DFT results

crystal  space group  system  method  remark  result
Cs₂₄Cr₇MoO₂₈  No. 1  -  r2SCAN+U  -  compression modulus 33 GPa
ordered MgTe₀.₅Se₀.₅  No. 122  (110) surface plane  r2SCAN+rVV10  -  γ_surf 0.54 J/m2
chalcopyrite-type LiPN₂  -  (110) surface plane  r2SCAN+rVV10  -  valence band maximum below the vacuum level 6.34 eV
ordered In₀.₇₅Ga₀.₂₅Sb  No. 215  interstitial N  r2SCAN+rVV10, against HSE06's band edges  -  EC − ED 0.23 eV; depth of the defect's deepest level from the nearer band edge 0.17 eV
ZnInAsSe  R3m  As on Se's site  a hydrogen-like model (on r2SCAN+rVV10's band mass)  a hydrogen-like estimate  acceptor transition level relative to the valence band maximum 0.04 eV; depth of the defect's deepest level from the nearer band edge 0.04 eV
LiBa₄CuO₄(CO₃)₂  No. 121  -  HSE06  -  calculated energy gap 2.75 eV
YGa₃  No. 194  (20-21) surface plane  r2SCAN+rVV10  -  γ_surf 1.22 J/m2
Ta (elemental tantalum)  No. 229  -  r2SCAN+D4  -  magnetic moment per atom 0.00 Bohr magnetons per atom